Sr2HgNpS5 (space group Cmc21); r2SCAN+rVV10; volume 24.5 Å³ per atom